First-principles data

We ran r²SCAN+rVV10 on KUOS2 (P2_1/m) and found that its nearest neighbours (U–O) is 1.84 Å, its nearest neighbours (U–S) is 2.66 Å and its nearest neighbours (K–O) is 2.67 Å.